With PBE+D3(BJ), we obtain for rhombohedral Al2PAs in R3m, No. 160 (+3.6% isotropic strain within the (0001) plane) a strain-induced change in total energy of 29.07 meV/atom and a half-trace of the in-plane stress tensor (compression negative) of 5.692 GPa.

With SevenNet-0 (machine-learned potential), we obtain for rhodochrosite (MnCO3) in R-3c (+4.5% shear strain between [0001] and [11-20]) (remark: not the ground state) a strain-induced change in total energy of 2.045 meV/atom and a σ_shear of 1.355 GPa.

Calculations on orthorhombic Tl2Ga2SeTe3 in Fmm2, No. 42 (uniaxial [100] strain of +0.75%) with GGA-PBEsol yield a strain-induced change in total energy of 0.292 meV/atom and an applied uniaxial stress (σ > 0 for tension) of 0.478 GPa.

Calculations on Fe2O3 in R-3c (+3% biaxial strain in the (0001) plane) with GGA-PBEsol (remark: doubtful) yield a strain-induced change in total energy of 15.19 meV/atom.

With rigid-ion Morse (force field), we obtain for tetragonal Ba2TiSnO6 in P4/mmm, No. 123 (-0.5% isotropic strain within the (001) plane) a strain-induced change in total energy of 0.547 meV/atom and a half-trace of the in-plane stress tensor (compression negative) of -1.309 GPa.

Calculations on tetragonal RuNiSi4 in P4/mmm, No. 123 (+3% isotropic strain within the (110) plane) with SevenNet-l3i5 (machine-learned potential) (remark: doubtful: it relaxed to a cell whose proportions differ from the given one's by over 8%) yield a strain-induced change in total energy of 10.39 meV/atom and a half-trace of the in-plane stress tensor (compression negative) of 4.280 GPa.

Calculations on orthorhombic GeS in Pnma (+2% uniaxial strain along [010], other dimensions held) with rev-vdW-DF2 yield a strain-induced change in total energy of 2.136 meV/atom and an applied uniaxial stress (σ > 0 for tension) of 1.784 GPa.

With GGA-PBEsol, we obtain for trigonal Cd2SeTe in P3m1, No. 156 (-1.6% isotropic strain within the (0001) plane) a strain-induced change in total energy of 4.156 meV/atom and a half-trace of the in-plane stress tensor (compression negative) of -1.285 GPa.

Calculations on CdHg4Te5 in I-4m2 (-1.5% biaxial strain in the (100) plane) with PET-OMat-S+D3(BJ) (machine-learned potential) yield a strain-induced change in total energy of 3.276 meV/atom and a half-trace of the in-plane stress tensor (compression negative) of -0.983 GPa.

With GGA-PBEsol, we obtain for monoclinic SnGe3Si12 in Cm, No. 8 (+2.4% isotropic strain within the (100) plane) a strain-induced change in total energy of 12.37 meV/atom and a half-trace of the in-plane stress tensor (compression negative) of 3.791 GPa.

Calculations on Y2ScInN4 in Cm (+2% biaxial strain in the (001) plane, other dimensions held) with r²SCAN yield a strain-induced change in total energy of 13.66 meV/atom and a half-trace of the in-plane stress tensor (compression negative) of 7.733 GPa.

With r²SCAN, we obtain for tetragonal Ga2AsBi in P-4m2, No. 115 (-0.75% isotropic strain within the (110) plane) a strain-induced change in total energy of 0.819 meV/atom and a half-trace of the in-plane stress tensor (compression negative) of -0.668 GPa.

Calculations on MgZn6O7 in R3m (+3% biaxial strain in the (0001) plane, other dimensions held) with SevenNet-0+D3(BJ) (machine-learned potential) yield a strain-induced change in total energy of 19.94 meV/atom and a half-trace of the in-plane stress tensor (compression negative) of 8.300 GPa.

Calculations on In3Ga2P2As3 in R3m (+1% biaxial strain in the (0001) plane, other dimensions held) with r²SCAN+rVV10 yield a strain-induced change in total energy of 2.456 meV/atom and a half-trace of the in-plane stress tensor (compression negative) of 1.552 GPa.

With DFT-LDA, we obtain for monoclinic CdSn5O6 in Cm, No. 8 (uniaxial [100] strain of +1.5%) a strain-induced change in total energy of 1.026 meV/atom and an applied uniaxial stress (σ > 0 for tension) of 1.257 GPa.

Calculations on TiW2 in Cmmm (-1.5% biaxial strain in the (001) plane) with MACE-MPA-0 (machine-learned potential) yield a strain-induced change in total energy of 8.974 meV/atom and a half-trace of the in-plane stress tensor (compression negative) of -6.144 GPa.

Calculations on trigonal Bi2Te in P-3m1, No. 164 (+0.75% isotropic strain within the (0001) plane) with GGA-PBE yield a strain-induced change in total energy of 0.583 meV/atom and a half-trace of the in-plane stress tensor (compression negative) of 0.266 GPa.

With SevenNet-0 (machine-learned potential), we obtain for monoclinic Cu7Zn in P2/m, No. 10 (-0.8% isotropic strain within the (001) plane) a strain-induced change in total energy of 0.965 meV/atom and a half-trace of the in-plane stress tensor (compression negative) of -1.647 GPa.

With DFT-LDA, we obtain for anatase-type zirconium oxide (-3% isotropic strain within the (110) plane) a strain-induced change in total energy of 13.70 meV/atom and a half-trace of the in-plane stress tensor (compression negative) of -5.284 GPa.

Calculations on TaNbN2 in P-6m2 (+3.6% uniaxial strain along [1-100], other dimensions held) with MACE-MPA-0 (machine-learned potential) yield a strain-induced change in total energy of 28.50 meV/atom and an applied uniaxial stress (σ > 0 for tension) of 22.53 GPa.

Calculations on cubic CdZn3Se4 in P-43m, No. 215 (+1.6% (001) biaxial strain, out-of-plane dimension fixed) with Stillinger-Weber (force field) yield a strain-induced change in total energy of 5.593 meV/atom and a half-trace of the in-plane stress tensor (compression negative) of 2.276 GPa.

With PET-OMAD-S (machine-learned potential), we obtain for 24R-carborundum in R3m, No. 160 (+1.5% isotropic strain within the (0001) plane) a strain-induced change in total energy of 7.976 meV/atom and a half-trace of the in-plane stress tensor (compression negative) of 8.011 GPa.

With GGA-PBE, we obtain for an isolated sheet of Ge2SSe (uniaxially strained in-plane by +2%, normal to a shortest lattice vector) a strain-induced change in total energy of 0.314 meV/atom and a uniaxial stress as force per unit width (positive for tension) of 0.123 N/m.

With SevenNet-0 (machine-learned potential), we obtain for orthorhombic ZrSi2O6 in C222, No. 21 (+2.4% isotropic strain within the (001) plane) a strain-induced change in total energy of 6.304 meV/atom and a half-trace of the in-plane stress tensor (compression negative) of 2.412 GPa.

With MACE-MPA-0 (machine-learned potential), we obtain for Sn2Si3Ge5 in I-4m2 (-2.4% biaxial strain in the (001) plane) a strain-induced change in total energy of 7.115 meV/atom and a half-trace of the in-plane stress tensor (compression negative) of -1.967 GPa.

Calculations on SnSiO4 in P21 (+1% biaxial strain in the (010) plane, other dimensions held) with SevenNet-l3i5+D3(BJ) (machine-learned potential) yield a strain-induced change in total energy of 0.552 meV/atom and a half-trace of the in-plane stress tensor (compression negative) of 0.595 GPa.

Calculations on thortveitite-type cadmium pyrovanadate (-3.6% isotropic strain within the (001) plane) with PET-MAD-S 1.6 (machine-learned potential) yield a strain-induced change in total energy of 10.15 meV/atom and a half-trace of the in-plane stress tensor (compression negative) of -3.299 GPa.

With MACE-MPA-0 (machine-learned potential), we obtain for tetragonal CrTiN2 in P4/mmm, No. 123 (uniaxial [001] strain of +2.4%) a strain-induced change in total energy of 5.260 meV/atom and an applied uniaxial stress (σ > 0 for tension) of 7.547 GPa.

Calculations on SiGe in P3m1 (+1.2% biaxial strain in the (0001) plane) with PET-OMAD-S (machine-learned potential) yield a strain-induced change in total energy of 3.184 meV/atom and a half-trace of the in-plane stress tensor (compression negative) of 1.964 GPa.

Calculations on KLaHfSnO6 in P4mm (+3.6% biaxial strain in the (001) plane, other dimensions held) with GGA-PBEsol yield a strain-induced change in total energy of 37.04 meV/atom and a half-trace of the in-plane stress tensor (compression negative) of 11.52 GPa.

Calculations on tetragonal Sc2TaVO8 in I-4, No. 82 (+1.5% isotropic strain within the (001) plane) with GGA-PBEsol yield a strain-induced change in total energy of 5.693 meV/atom and a half-trace of the in-plane stress tensor (compression negative) of 5.599 GPa.

Calculations on orthorhombic AuCuSn2 in Pnnm, No. 58 (+1.5% isotropic strain within the (100) plane) with PET-OMat-S (machine-learned potential) yield a strain-induced change in total energy of 3.884 meV/atom and a half-trace of the in-plane stress tensor (compression negative) of 1.961 GPa.